Calculated properties

ωB97X-D3(BJ) run on transition state of the gas-phase protolysis Ni(EtCp)2 + N2H4 → Ni(NH2NH)(EtCp) + EtCpH, triplet path; EtCpH: 1-ethylcyclopentadiene finished: r(Ni–C) for the bond being broken = 2.37 Å, order of the breaking nickel-carbon bond from Mayer analysis = 0.57, r(H–N) for the bond being broken = 1.58 Å, order of the breaking hydrogen-nitrogen bond from Mayer analysis = 0.20, Ni-N distance (forming bond) = 1.94 Å, Mayer bond order between the bond-forming Ni and N atoms = 0.68
r²SCAN+rVV10//rev-vdW-DF2 run on elementary step SiH3N(CH3)2* → SiH2N(CH3)2* + H* on the Ni/Si-terminated NiSi(111) surface precovered by 1.9 acac nm⁻², 1.54 nm² cell, acac: acetylacetonate (remark: the same calculation in rev-vdW-DF2 missed its lab check on clean surfaces' barriers; an adsorbed state may be short-lived; the saddle has no imaginary mode on a rigid slab) finished: E_a from the adsorbed reactant = 0.25 eV
r²SCAN on r²SCAN+rVV10 geometries run on (0001) face of beta-Si3N4 bearing 6.0 NH2 and 6.0 NH species per square nanometre, adsorbed product of the step N-Zr(NEtMe)3* + NH3 → N-Zr(NH2)(NEtMe)2* + HNEtMe (earlier: Zr(NEtMe)4 binds at N-H and loses NEtMe as HNEtMe), coverage 0.67 per nm² (remark: the product may have lower forms) finished: adsorbate-induced vacuum level shift relative to the adsorbate-free surface = 0.52 eV
DFT (r2SCAN) run on Pca2₁ HfO2 with Mg on 6.25% and Nb on 12.5% of the cation sites, stress-free, one quasi-random Hf26Nb4Mg2O64 cell, single domain, axis 1 the long one and 3 along the polarization as counted from fluorite (remark: not checked against measurements) finished: stiffness tensor element c11 = 324 GPa, stiffness tensor element c22 = 390 GPa, stiffness tensor element c33 = 389 GPa, stiffness tensor element c23 = 122 GPa, stiffness tensor element c13 = 85 GPa, stiffness tensor element c12 = 120 GPa
hybrid DFT (HSE06) run on monoclinic HfO2 [P21/c], interstitial W, net spin 1 μB at charge -3 and 0 μB at charge -4 (remark: one charge is never the lowest (negative U); such energies were too low in their lab check) finished: vertical defect-to-conduction-band transition energy, initial charge -4 = 1.20 eV
PBEsol on HSE06 geometries run on Al2O3 on the cation-terminated In0.5Ga0.5As(001) surface, Ga dangling bond (backed by two As and one O) with Si in place of the Ga (charge +2; 0.9 Å into the In0.5Ga0.5As from the interface; nearest its centre are Si at 0.0 Å, O at 1.6 Å and As at 2.3 Å) in a stack (remark: atoms' shifts narrowly missed their lab check; one small model of the interface; the alloy is an ordered stand-in; includes a wider rearrangement of the stack; the defect has rebonded away from its first site) finished: defect-induced initial-state ΔE_B(O 1s) for one atom at a distance of 4.2 Å from the defect center = 0.32 eV, defect-induced initial-state ΔE_B(Ga 2p) for one atom at a distance of 4.3 Å from the defect center = 0.47 eV, defect-induced initial-state ΔE_B(As 3d) for one atom at a distance of 4.4 Å from the defect center = 0.39 eV, defect-induced initial-state ΔE_B(O 1s) for one atom at a distance of 4.4 Å from the defect center = 0.42 eV
PBEsol on r²SCAN geometries run on niobium disilicide [#180], vacancy-mediated migration of Co, on Nb's site, paired with a vacancy of Nb (remark: not checked against measurements; an upper bound; activation energies built on it missed their lab check) finished: activation energy for migration in the [001] direction = 4.72 eV, upper bound on the migration barrier for three-dimensional diffusion = 4.86 eV, highest saddle-point energy for solute jumps, relative to the most stable solute–vacancy pair = 3.40 eV
PBEsol ΔSCF on r²SCAN+rVV10 geometries run on hydroxylated α-cristobalite SiO2(101) (single silanols, 4.9 OH/nm²), C atom (in a molecule with no bond to the surface; bonded to 3 H and C; one of 2 alike) of intact adsorbed HNEt2, coverage 0.61 per nm² (remark: its lab check passed, but had no case like this; at best metastable, as a reacted form is lower) finished: E_B(C 1s) (adsorbate-free surface E_vac = 0, calibrated to one experimental line) = 290.48 eV
RPBE ΔSCF on r²SCAN+rVV10 geometries run on bare Ta(110), C atom (in C2H4; bonded to 3 H and C) of reacted GaEt3 (split into C2H5Ga (on Ta), C2H5 (on Ta), C2H4 (on Ta) and H (on Ta)), coverage 0.81 per nm² (remark: not checked against measurements; other products may be lower) finished: C 1s core-level shift vs. C bonded to 3 H and C in gaseous TEGa (adsorbate-free surface work function added) = -0.60 eV
r²SCAN+rVV10 run on pristine Si0.5Ge0.5(100) with buckled dimers in a p(2×2) arrangement, surface Si atom (bonded to 2 Si and Ge, and to Cl of the adsorbate; 0.7 Å below the adsorbate-free surface's top heavy atom) beside intact adsorbed HfCl4, coverage 0.82 per nm² (remark: one random arrangement of the alloy) finished: minimum bond distance r_min(Si–Si) = 2.34 Å, max. Si-Si bond distance = 2.35 Å, d_Si-Ge = 2.47 Å, distance from surface Si to the bonded Cl atom of the adsorbate = 2.31 Å
harmonic transition-state theory on r²SCAN+rVV10//rev-vdW-DF2 run on dissociation of adsorbed NH2 into adsorbed NH and H on N-covered, Si-terminated tetragonal WSi2(112) (7.2 N nm⁻²), 1.24 nm² cell (remark: the same calculation in rev-vdW-DF2 missed its lab check on clean surfaces' barriers; the surface itself rearranges) finished: log10 of the rate constant of the forward reaction in s⁻¹ at 200 °C = -3.5, log10 of the rate constant of the forward reaction in s⁻¹ at 300 °C = -0.7, log10 of the rate constant of the forward reaction in s⁻¹ at 400 °C = 1.2, log10 of the reverse reaction rate per site in s⁻¹ at unit coverages and 300 °C = -1.1
hybrid DFT (HSE06) run on monoclinic zirconium(IV) oxide, Ca–H defect pair (Ca_Zr–H_i), in its lowest form at each charge (remark: the pair may not be bound; it may have changed its form; not checked against measurements) finished: (-1/-3) charge transition level above the VBM at -2% biaxial strain in the (001) plane = 4.548 eV
DFT (r2SCAN) run on P interface diffusion at the Cu(111) ∥ TaN(0001) CSL interface (WC-type TaN, N termination), matched at 4:3 surface cells, rotated by 30°, TaN strained by -0.6% and -0.6% (remark: this method missed its lab check; an idealized interface) finished: migration energy of the P–vacancy pair on Cu sites along [-101] = 1.32 eV, migration energy of the P–vacancy pair on Cu sites along [1-21] = 1.32 eV
DFT (r2SCAN) run on c-boron nitride, C atom occupying a B lattice site (C_B), charge -1, Cs symmetry, atom: the defect's C, with 3 N and 1 B as neighbours finished: ω_E (stiffest axis, all other atoms clamped) = 1015 cm⁻¹, Einstein wavenumber along the intermediate principal axis (all other atoms fixed) = 1005 cm⁻¹, Einstein wavenumber along the softest principal axis (all other atoms fixed) = 828 cm⁻¹
r²SCAN+rVV10 run on wurtzite ZnO co-doped with Li (8.33% of cation sites) and B (8.33% of cation sites), stress-free, one quasi-random Zn40Li4B4O48 cell, lowest unconstrained path found for polarization reversal in 48 formula units finished: volume per cation site (TS) = 22.71 Å3, axial ratio c/a at the transition state = 1.621, calculated E_gap (at the transition state) = 1.35 eV
DFT (PBEsol) run on columbium [#229], Ga on Nb's site at the 1/2⟨111⟩ screw dislocation, Burgers vector 1/2⟨111⟩, line along ⟨111⟩, one defect per 8.5 Å of line (remark: the same calculation in r2SCAN missed its lab check in other metals) finished: defect–dislocation binding energy, positive for attraction = 0.10 eV